Simulation summary

wurtzite GaN [P63mc], Mg on Ga's site next to a vacancy of Ga, charge -1, spin 3/2, about C1 symmetry, nucleus: Mg with 4 N at 2.01 to 2.06 Å, part of the defect, 2.01 Å from the atom with the most spin by HSE06 (remark: the isotropic part lacks core polarization) -> ²⁵Mg A-tensor eigenvalue closest to zero 0.93 MHz, ²⁵Mg principal hyperfine coupling constant of intermediate magnitude 1.31 MHz, largest-magnitude ²⁵Mg A-tensor eigenvalue 1.42 MHz
amorphous Si3N4 with 4.3 NH2 and 4.3 NH per nm², reaction Mo(cht)(CO)3 → Mo(cht)(CO)2* + CO (Mo(cht)(CO)3 = tricarbonyl(cycloheptatriene)molybdenum) at a full inhibitor layer of butanal (bound by butanal → C4H8O*; 0.9 per nm²), 1.16 nm² cell, gas at 10 Pa by transition-state theory on ωB97M-V//r²SCAN+rVV10 (remark: not checked against measurements; an unconfirmed saddle; its edge-sharing tetrahedra may be unusually reactive; one patch of a glass that a learned potential made; the slab has a lower form; with estimated vibrations) -> log10 of the net turnover frequency in s⁻¹ at 150 °C, neglecting competing reactions -7.7, log10 of the net turnover frequency in s⁻¹ at 250 °C, neglecting competing reactions -6.5, log10 of the net turnover frequency in s⁻¹ at 350 °C, neglecting competing reactions -5.7
amorphous InGaZnO₄ cooled from the melt at 3 K/ps, O atom (bonded to 2 In and 1 Ga; 2.60 Å from the defect) at an O vacancy holding two H (charge 0; as two H on metals; the missing O was bonded to 3 In and 1 Zn; nearest metals Zn at 1.9 Å, In at 2.2 Å, In at 2.2 Å, In at 2.3 Å and Ga at 3.1 Å) by r²SCAN (remark: not checked against measurements; a learned potential made the glass; with the core hole its sign may differ) -> O 1s binding energy shift in the initial-state approximation, relative to the O mean in the pristine film -0.04 eV, initial-state contribution to the O 1s binding energy shift, referenced to the same atom with no defect present 0.41 eV
gaseous InCl2(OtBu), name: (tert-butoxo)dichloroindium by ωB97M-V//ωB97X-D3(BJ) -> O 2p contribution to the hole orbital after ionisation without geometry relaxation 68 %, C 2p contribution to the hole orbital after ionisation without geometry relaxation 20 %, rms radius of the hole orbital for vertical ionization 1.5 Å
Mo₅Si₃ [I4/mcm], Si vacancy defect (Vac_Si) by PBEsol + transition-state theory with r²SCAN vibrations (remark: the same calculation in r2SCAN missed its lab check on diffusion in compounds) -> log10 Dd ∥ c (defect diffusivity in cm²/s, T = 300 °C) -10.4
gas-phase MoF₅ + Zn(C₂H₅)₂ ligand-exchange product complex before dissociation into Mo(C₂H₅)F₄ and Zn(C₂H₅)F, doublet by ωB97X-D3(BJ) -> separation of the zinc and fluorine atoms between which the reaction forms a bond 2.05 Å, Mayer bond index of the Zn-F bond that the reaction creates 0.26
amorphous gallium zinc oxide with an atomic Ga:Zn ratio of 1:2, Zn atom (bonded to 4 O; 3.67 Å from the defect) at an O vacancy holding one H (charge -1; as H on metal; the missing O was bonded to 4 Zn; nearest metals Zn at 1.6 Å, Zn at 1.8 Å, Zn at 1.9 Å, Zn at 2.1 Å and Zn at 2.9 Å) by r²SCAN (remark: such values missed their lab check; a learned potential made the glass; it may ionize in a larger cell; metals trap two of the electrons, and in HSE06 such forms are almost never as stable as charge +1) -> ⁶⁷Zn NQCC (C_Q) 14.5 MHz, ηQ 0.52
elementary step (CH₃)₃CNH* + * → (CH₃)₃CN* + H* on Mo(110) by harmonic transition-state theory on RPBE//rev-vdW-DF2 -> log10(kf/s⁻¹) at 200 °C 11.2, log10(kf/s⁻¹) at 300 °C 11.6, log10(kf/s⁻¹) at 400 °C 11.9, log10 of the reverse rate constant in s⁻¹ at 300 °C, per site at unit coverages 1.1
δ′-Al3Li [Pm-3m] by RPBE (remark: not checked against measurements) -> specific Sharvin conductance, (001) plane 0.913 ×10¹⁵ S/m², specific Sharvin conductance, (110) plane 0.925 ×10¹⁵ S/m², specific Sharvin conductance, (111) plane 0.899 ×10¹⁵ S/m², ballistic conductance per area, mean over all planes 0.918 ×10¹⁵ S/m²
bare W(110), one impact of a neutral 15 eV Ar atom, incident along the normal, aimed at a point 0.1 Å from the middle of the widest gap between the top atoms, on a line that passes 1.57 Å from W at the top and 1.73 Å from W at the top, slab at 0 K, depths below the host's highest atom, negative above it by r²SCAN molecular dynamics (remark: one trajectory, not a mean) -> potential energy change ΔV at 1.3 fs along the trajectory -0.03 eV, potential energy change ΔV at 8.9 fs along the trajectory 0.04 eV, potential energy change ΔV at 16.6 fs along the trajectory 0.46 eV, potential energy change ΔV at 24.5 fs along the trajectory 1.81 eV, potential energy change ΔV at 33 fs along the trajectory 5.31 eV, potential energy change ΔV at 44.5 fs along the trajectory 12.20 eV
gas-phase reaction W(OiPr)6 → W(OiPr)5 + OiPr by ωB97M-V//PBE0-D3(BJ) (remark: not checked against measurements) -> bond strength as the dissociation enthalpy at T = 298 K 315.2 kJ mol⁻¹, G(products) − G(reactants) at 298 K and 1 bar 245 kJ mol⁻¹, G(products) − G(reactants) at 500 K and 1 bar 196 kJ mol⁻¹, G(products) − G(reactants) at 700 K and 1 bar 148 kJ mol⁻¹
amorphous In-Ga-Zn oxide (In:Ga:Zn = 2:3:1), O atom (bonded to 1 In and 2 Ga; 3.29 Å from the defect) at interstitial H (charge -1; as H on metal; nearest metals Zn at 1.6 Å, Ga at 1.9 Å, Zn at 2.3 Å, Ga at 2.8 Å and Ga at 3.0 Å) by LAK on r²SCAN geometries (remark: such values missed their lab check; a learned potential made the glass; usually not the lowest form at this charge) -> C_Q (e²qQ/h) of ¹⁷O 3.75 MHz
aqueous half-reaction [FeCl(H2O)5]²⁺ + e⁻ ⇌ [FeCl(H2O)5]⁺ by ωB97M-V/SMD//B3LYP-D4 with no outer waters and a literature proton hydration energy (remark: this method missed its lab check; the method's mean absolute error on like measurements is 0.49 V) -> standard reduction potential vs. SHE 1.57 V
Cu(111) (clean), band of the skeletal bend at CH bonded to two C (mixed with the skeletal bend at CH bonded to two C and Cu; the 4th highest in wavenumber of 5 such; one mode per cell) at the reacting site after the step aniline → NHPh* + H* (aniline dissociates at a bond to H), 0.9 nm² cell by r²SCAN+rVV10 (remark: the product may have lower forms) -> participation of the named motion in the band 41 %
AlN(10-10), with one OH on each top Al and one H on each top N, after replacing 6.5 OH per nm² by F, removal of one surface atom as AlF3(g), 0.93 nm² cell by rev-vdW-DF2//r²SCAN+rVV10 (remark: not checked against measurements; an upper bound; the starting surface has a lower form) -> lowest removal energy found among the sites, with any ligands supplied by the surface 7.23 eV
c-Si, Al–C defect pair (Al_Si–Cᵢ), charge 0, C2v symmetry, local vibrational mode: the 3rd highest of 3 by RPBE at r²SCAN's lattice -> harmonic vibrational frequency (64-site supercell, single k-point) 526 cm-1
polar orthorhombic (space group No. 29, Pca2_1) Hf₀.₅Zr₀.₅O₂ containing W on 12.5% of cation sites and compensating cation-site vacancies on 6.25% of cation sites, stress-free, one quasi-random Zr14Hf12W4O64 cell, uniform polarization reversal through the tetragonal structure by HSE06 on r²SCAN+rVV10 geometries (remark: the polar phase is strongly distorted; the tetragonal structure is distorted) -> calculated bandgap (at the transition state) 3.79 eV
Cl⁺ fragment ion production via e⁻ + CClBrI₂ → CBrI₂ + Cl⁺ + 2e⁻ in the gas phase by CCSD(T)//ωB97X-D3(BJ) -> reaction threshold energy from thermochemistry at 0 K 15.70 eV
the reaction Ir(C2H4)2(Cp)* → Ir(cyclo[CCHCHCHCH])(C2H4)2* + H* on Ir(211) by harmonic transition-state theory on rev-vdW-DF2 (remark: this method missed its lab check on barriers; it probably has a faster way to split; no saddle was found on the path) -> log10(kf/s⁻¹) at 200 °C 8.7, log10(kf/s⁻¹) at 300 °C 9.7, log10(kf/s⁻¹) at 400 °C 10.3, log10 of the reverse rate constant in s⁻¹ at 300 °C, per site at unit coverages -10.5, log10 of the reactive uptake coefficient per gas-surface collision at T = 300 °C 0.0
amorphous In-Ga-Zn oxide (In:Ga:Zn = 1:2:1), Ga atom (bonded to 4 O at 1.80 to 1.91 Å), defect-free, quenched sample 2 by r²SCAN with semicore states (remark: such values missed their lab check; a learned potential made the glass) -> ⁷¹Ga C_Q 22.6 MHz
aqueous Si-O scission with H₂F₃⁻ as the etching species (SiF₃-OSi(OH)₃ cluster for SiO₂), 3 further explicit waters, etchant at 1 mol/L, associative path by LC-ωPBE-D3(BJ)/SMD//B3LYP-D4 (remark: this method missed its lab check; the change with temperature is unreliable) -> common logarithm of the transition-state theory (TST) rate per bond per second in 1 molar etchant at 80 °C 8.4
second transition state in the aqueous cleavage of the Si-F bond of Si(SiH3)3-F (a cluster model of silicon after a halogen's etch) by OH⁻, 4 further explicit waters, etchant at 1 mol/L, associative path; at this point: Si-F breaks by B3LYP-D4/C-PCM -> Si–F distance to the leaving group 2.280 Å, imaginary frequency magnitude 70 cm-1
wurtzite AlN co-doped with Zn (4.17% of cation sites) and Zr (4.17% of cation sites), stress-free, one quasi-random Al44Zn2Zr2N48 cell by LDA (remark: the same calculation in r2SCAN+rVV10 missed its lab check) -> k_t² 9.4 %
N-substituted m-phase Hf₀.₅Zr₀.₅O₂ (P21/c) with an anion-site N fraction of 3.12% and a compensating O-vacancy fraction of 1.56%, stress-free, one quasi-random Hf16Zr16O61N2 cell by LDA (remark: not checked against measurements) -> total energy difference with respect to the polar Pca2_1 polymorph -52.7 meV per formula unit
Hf₀.₅Zr₀.₅O₂:Ba,Ta (6.25 and 12.5 cat%, respectively) in the monoclinic P21/c phase, stress-free, one quasi-random Hf13Zr13Ta4Ba2O64 cell by HSE06 (remark: not checked against measurements; the monoclinic phase is strongly distorted) -> calculated bandgap (counting any defect levels) 4.99 eV
amorphous oxide with a metal composition of In:Ga:Zn = 1:1:4, O atom (bonded to 4 Zn; 2.91 Å from the defect) at an O vacancy holding one H (charge -1; as H on metal; the missing O was bonded to 2 Ga and 1 Zn; nearest metals Ga at 1.8 Å, Zn at 1.9 Å, Ga at 2.7 Å, Ga at 3.1 Å and Ga at 3.4 Å) by HSE06 on r²SCAN geometries (remark: such values missed their lab check; a learned potential made the glass; it may ionize in a larger cell; metals trap two of the electrons, and in HSE06 such forms are almost never as stable as charge +1) -> C_Q (e²qQ/h) of ¹⁷O -2.29 MHz
zinc-blende GaAs [F-43m], As on Ga's site, charge +1, spin 1/2, about Td symmetry by DD-PBE0 on HSE06 geometries -> net spin magnetization summed over all As sites 0.84 electrons, net spin magnetization summed over all Ga sites 0.16 electrons
N₂OSi₂ [Cmc2₁], vacancy–H defect pair (Vac_Si–Hᵢ), charge -3, C1 symmetry, local vibrational mode: the only one, mainly a stretch of O-H by r²SCAN (remark: rough, as the stretch pulls hard on its neighbours) -> H→D isotope shift of the defect's harmonic vibrational frequency -845.5 cm-1, ν(H)/ν(D) (harmonic, H → D at the defect) 1.368, Δω_harm (¹⁶O → ¹⁸O at an O site 1.00 Å from the defect H) -11.2 cm-1
amorphous HfO2 with 6.7 OH per nm², C atom (bonded to 3 H and C) of intact adsorbed EtCOOH, coverage 0.84 per nm² by HSE06 ΔSCF on r²SCAN+rVV10 geometries (remark: its lab check passed, but had no case like this; one small patch, and a learned potential made the glass) -> C 1s core ionization energy (relative to the vacuum level of the surface with no adsorbate, calibrated using one experimental peak) 290.23 eV
elementary step CNH₂* + * → CNH* + H* on C54-TiSi₂(111) with Si termination by RPBE//rev-vdW-DF2 (remark: not checked against measurements; the surface itself rearranges) -> reaction energy at infinite separation of the adsorbed species 0.29 eV
Ti adatom defect in free-standing monolayer WS₂ (2H phase) by dielectric-dependent range-separated hybrid r²SCAN (remark: the same atoms are lower as another defect; such values missed their lab check) -> donor level (+/0) above Ev 1.90 eV, donor level (+/0) below Ec 1.03 eV, CTL (+1/0) w.r.t. vacuum -4.53 eV
CdTe [F4̄3m], in shear on (111) along [11-2], other stresses relaxed by r²SCAN -> d(Cd–Te) of the most stretched bond at shear strain γ = 54.2% 2.978 Å, d(Cd–Te) of the most stretched bond at shear strain γ = 56% 2.985 Å